crystal	case	functional	shortest bond from the adsorbed Ga to the surface's N [Å]
H-covered AlN(000-1)	reaction GaH(g) → GaH* (adsorption of a growth species), H on three top atoms in four, 1.00 nm² cell	r2SCAN+rVV10	2.11